Computed values

ordered Hf0.5Zr0.5O2 (No. 7), oxygen–hafnium divacancy, an ordered alloy
functional: r²SCAN
remark: the host may rearrange around v_Hf–v_O(+1); the host may rearrange around v_Hf–v_O(0)
(+/0) thermodynamic transition level above the valence band edge: 0.68 eV

TaCuO3(110) (No. 12), terminated by O over O and Cu
functional: r²SCAN
energy of filled surface states above the top of the valence band: 0.89 eV
isotropic part of the surface stress tensor (positive for tension): 0.8 N/m

Cu3AsO4 (P-43m), (331) surface, ending in 2 Cu (out of Cu3As) over O and O
functional: r²SCAN
work function φ: 5.00 eV

ordered In0.875Ga0.125P (No. 216), C incorporated on the P sublattice, site 16e at 0.88 0.88 0.88
functional: r2SCAN+rVV10 with HSE06 band edges
(0/−) thermodynamic transition level above the valence band edge: 0.05 eV
(0/−) thermodynamic transition level below the conduction band edge: 1.36 eV

Sr3Fe3Nb0.2Sb0.8Si2O14 (P321), random alloy
functional: r2SCAN+U
mean abs. μ_spin in Fe spheres: 3.82 μB
mean abs. μ_spin in O spheres: 0.11 μB

AgKO (No. 139), F incorporated on the O sublattice
functional: r2SCAN with HSE06 band edges
no-phonon line energy for hole trapping by the defect in charge state 0: 1.92 eV
relaxation energy for hole capture in charge state 0: 0.78 eV
mean energy of the phonons coupled to hole capture by a centre of charge 0: 29 meV
Huang–Rhys factor S (lower bound, hole capture, q = 0): 26.3
classical barrier ΔEb for non-radiative hole capture in the 0 charge state: 0.43 eV
free-to-bound emission peak (radiative hole capture, initial q = 0): 1.15 eV

ordered SrTe0.75Se0.25(10-1) (No. 13), terminated by Sr4Te3Se over Sr4Te3Se
functional: r2SCAN+rVV10
isotropic part of the surface stress tensor (positive for tension): 0.7 N/m

BiCuPtS3 (P212121), Bi on Pt's site
functional: r2SCAN with HSE06 band edges
no. of unpaired e⁻ (charge 0): 1
no. of unpaired e⁻ (charge -1): 0.00